First-principles data

Y–Ce co-doped polar o-phase HfO2 (Pca2_1) with Y on 6.25% and Ce on 3.12% of cation sites, compensated by vacancies on 1.56% of O sites, stress-free, one SQS (Hf29Y2CeO63), homogeneous switching, polar layers become spacers and spacers become polar by r²SCAN+rVV10 (remark: not checked against measurements; another path to the same state is lower) => switching barrier 92.0 meV per formula unit
a rearranged form of amorphous InGaZnO4 with OH, after replacing 1.7 OH per nm² by Br, 1.16 nm² cell by r²SCAN+rVV10 (remark: one patch of a glass that a learned potential made) => mean Bader charge before the modification (surface In bonded to 1 Br of the added atoms) 1.98 e, mean Bader charge after the modification (surface In bonded to 1 Br of the added atoms) 1.89 e, mean length of the intact back bonds to O before the modification (surface In bonded to 1 Br of the added atoms) 2.209 Å, mean length of the intact back bonds to O after the modification (surface In bonded to 1 Br of the added atoms) 2.217 Å
interstitial H in amorphous In-Zn oxide (In:Zn = 2:1), 168-atom sample no. 5, Fermi level at the conduction band minimum, against ½H2 by r²SCAN (remark: a learned potential made the glass; not checked against measurements; the trap may ionise in a larger cell; includes a lasting rearrangement of the glass) => formation energy at the most stable site (charge -1, as a hydroxyl beside two trapped electrons) 0.55 eV
bare Co(0001), reaction Ru(dmbd)(CO)3 → Ru(dmbd)(CO)2* + CO* (dissociative adsorption; dmbd = 2,3-dimethylbutadiene), 0.84 nm² cell by transition-state theory on r²SCAN+rVV10 (remark: this method missed its lab check on barriers) => log10 of the rate constant of crossing the barrier in s⁻¹ (from the adsorbed state, 100 °C) 10.9, log10 of the rate constant of crossing the barrier in s⁻¹ (from the adsorbed state, 200 °C) 11.5, log10 of the rate constant of crossing the barrier in s⁻¹ (from the adsorbed state, 300 °C) 11.8, log10 of the rate constant of crossing the barrier in s⁻¹ (from the adsorbed state, 400 °C) 12.0
bare copper (110) facet, etch step HF(g) → F (on 2 Cu) + H (on 3 Cu) (HF breaking its H-F bond), periodic surface cell, 1.08 nm² in area by rev-vdW-DF2//r²SCAN+rVV10 (remark: not checked against measurements) => activation barrier (from the adsorbed state) 0.43 eV, transition-state energy (relative to the separated reactants) 0.21 eV, reverse barrier 0.83 eV
zincblende Si0.5Ge0.5, vacancy–Ga complex (V_{Si}–Ga_{Si}), ordered-alloy cell, N↑ − N↓ equivalent to 0 μB with defect charge -1 and 1 μB with defect charge -2 by DD-r²SCAN (remark: the same atoms are lower as another defect; the spin is unsure; the pair isn't bound at some charges; such values missed their lab check) => emission width at 0 K (electron capture at charge -1) 0.09 eV, emission width at 0 K (hole capture at charge -2) 0.07 eV
adsorbate-free TiN(100), ordered monolayer of the phosphonic acid C6H7O3P (R-PO(OH)2 → RPO3H* + ½ H2, R = phenyl), grafting density 3.74 molecules/nm², 1 per simulation cell by rev-vdW-DF2 (remark: this kind of calculation missed its lab check) => monolayer thickness (from the uncoated surface's top atom to the molecules', not counting H) 6.6 Å
the gas-phase dissociative ionization e⁻ + Hf(NHMe)(OMe)3 → Hf(OMe)3⁺ + NHMe + 2 e⁻ by B2GP-PLYP-D3(BJ)//ωB97X-D3(BJ) (remark: not checked against measurements) => thermochemical threshold energy at 0 K 10.09 eV